Q: What does PBE give for a (100)-oriented surface of NiTiGe2 (Pmn21, #31) (7.7-Å-thick slab)?
A: The work function is 4.28 eV.

Q: What does PBEsol give for a (100)-oriented surface of ordered TiSi0.5Ge0.5 (C2/m, #12) (8.7-Å-thick slab)?
A: The work function is 3.79 eV.